Crystal; Symmetry; Case; experiment; Functional; Remark; Result
BeSnAs₂; Pna2₁; -; -; HSE06; -; calculated band gap 1.06 eV
Hf4O2N3; R-3m; -; -; r2SCAN; -; "shear elastic modulus 86 GPa; Young's modulus (Y) 209 GPa"
Zn2SiS4; Pnma; P on S's site; -; r2SCAN, against HSE06's band edges; -; "donor energy level below the bottom of the conduction band 2.89 eV; dopant acceptor ionisation energy from the valence-band edge 1.54 eV; ionisation energy of the defect's deepest level with respect to the closer band edge 1.54 eV"
GaTi15O32; Pm; -; -; r2SCAN+U; the magnetic order is undecided; magnetic moment per atom 0.02 μB/atom
Na₇Mg₈CdOF₂₃; P1; -; -; HSE06; -; calculated band gap 5.06 eV
Li14Pt5B10C10; R-3m; (0001) surface; -; r2SCAN+D4; -; specific surface energy 0.27 J m-2
Ga₂O₃; Pnma; -; Ga2O3 (β, C2/m): bulk modulus 185 GPa (298 K, Voigt average of measured single-crystal stiffnesses); PBEsol; -; bulk elastic modulus 171 GPa
Mg₄UON₄; I4/m; -; -; r2SCAN; -; bulk elastic modulus 158 GPa
Tm₂(CN₂)₃; R-3c; -; -; DD-RSH-CAM; 4f levels left out; calculated band gap 6.86 eV
Lu₃ScAl₈; R3m; -; -; r2SCAN; -; "D_calc 5.79 g/cm^3; ΔE vs. competing phases 1 meV atom⁻¹; cohesive energy 4.35 eV per atom; DOS at the Fermi level 0.56 per eV per atom"
Zr₃Mo₂N₆; P-6m2; -; -; r2SCAN; -; magnetic moment per atom 0.00 μB/atom
trirutile LiNbWO₆; -; -; -; r2SCAN; -; magnetic moment per atom 0.00 μB/atom
BaSc₄RuIr₃; P4/nmm; -; -; r2SCAN; -; volume per atom 20.5 Å³/atom
W₉S₁₇; C2/m; -; -; r2SCAN+rVV10; -; formation enthalpy -0.83 eV per atom
TiWC2; R3m; -; -; PBEsol; -; "D_calc 10.49 g/cm^3; ΔE vs. competing phases 38 meV atom⁻¹; DOS at the Fermi level 0.05 per eV per atom"
YFe₃GaB; P6/mmm; elements: metals; -; r2SCAN; -; minimum swap energy ΔE_swap over pairs of unlike atoms 1.19 eV
NaLuPt6Au2B2; P6/mmm; -; -; r2SCAN; -; magnetic moment per atom 0.00 μB/atom
Sc₂Se₃; Ia-3; -; -; r2SCAN+rVV10; -; formation enthalpy -1.91 eV per atom
Rh3Bi4; C2/m; (20-1) surface; -; r2SCAN+rVV10; -; work function 4.11 eV
Ti₁₀O₁₉; C2/m; -; Ti10O19 (phase not stated): cohesive energy 6.5508 eV per atom (0 K); r2SCAN; -; "D_calc 3.98 g/cm^3; ΔE vs. competing phases 37 meV atom⁻¹; cohesive energy 6.74 eV per atom; DOS at the Fermi level 0.20 per eV per atom"
KLiMgSiTe₄; I-4; -; -; the study of doping limits (r2SCAN, against HSE06's band edges); -; n-type pinning energy below the CBM 0.97 eV
Bi₂AlRhO₆; R3; -; -; HSE06; -; "calculated minimum vertical gap between the valence and conduction bands 3.06 eV; D_calc 9.11 g/cm^3; ΔE vs. competing phases 81 meV atom⁻¹"
Ni2MnGa; I4/mmm; (213) surface; -; r2SCAN; -; work function 4.38 eV
ScZrRuCu; P4/nmm; -; -; r2SCAN; -; formation enthalpy -0.44 eV per atom
HfNb₃Se₂; P4mm; -; -; r2SCAN+rVV10; -; "shear elastic modulus 45 GPa; Young's modulus (Y) 112 GPa"
Al₂Se₃; Cc; (100) facet; -; r2SCAN; may be polar; specific surface energy 0.48 J m-2
Ni(NO3)2·2H2O; P21/c; -; -; r2SCAN+U+rVV10; -; bulk elastic modulus 33 GPa
LaScGe; P-62m; (10-10) facet; -; r2SCAN; -; specific surface energy 1.11 J m-2
Y6Mg3O2N2H2Se6; P-1; (1-22) surface; -; r2SCAN; -; specific surface energy 0.59 J m-2
BaSrPt₂O₆; P2₁/m; -; -; r2SCAN; -; "mean specific surface energy of the Wulff polyhedron 0.73 J m-2; area fraction of the dominant facet family in the Wulff shape 57 %; flatness of the Wulff construction 1.08; elongation of the crystal's equilibrium form 3.07; sphericity Ψ of the equilibrium particle shape 0.79; 5 nm particle formation energy -1.620 eV per atom"
Ca₂Sn₃GeP₄; R-3m; -; -; r2SCAN; -; "Debye velocity vD 3.10 km/s; max. P-wave velocity VP over all directions 5.68 km/s; lowest elastic wave velocity along any direction 2.37 km/s; Zac (polycrystalline) 20.9 MRayl; Cahill's glass limit of the phonon thermal conductivity at 300 K 0.66 W/(m·K)"
Rb₅Ti₃ON₅; Ima2; -; -; r2SCANh; -; calculated band gap 2.96 eV